Computed values

Crystal & Space group & Case & Method & Remark & Result \\
\hline
AgCuZnGeTe4 & I-4, #82 & (112) face & r2SCAN+rVV10 & - & surface energy 0.48 J/m2 \\
NdPdP & P63/mmc & interstitial Cu & r2SCAN meta-GGA & 4f moments left out & binding energy of one added Cu atom -1.83 eV; volume that one added Cu atom takes up 14.5 Å³; change of the cell's net moment with one Cu atom added 0.00 μB \\
La4Ir & Pbcm, #57 & (103) face & DFT (PBEsol) & - & surface energy 0.83 J/m2 \\
MgCd3(CO3)4 & R-3, #148 & - & HSE06 hybrid DFT & - & calculated band gap with spin-orbit coupling 5.10 eV \\
Zn16AsSe15 & Cm & - & r2SCANh & - & formation energy -0.82 eV/atom \\
BiBe26Se27 & F-43m & - & r2SCAN meta-GGA & - & formation energy -0.84 eV/atom \\
CaZn2As2 & P-3m1, #164 & (10-11) face & r2SCAN+rVV10 & - & ionization potential 4.03 eV \\
Ba2MoO5 & Pnma & (001) surface & band alignment in G0W0 (on r2SCAN's bands) & about 0.9 eV more on a face of like energy & ionisation energy by G0W0 at the most stable face 4.82 eV; electron affinity by G0W0 at the most stable face 0.97 eV \\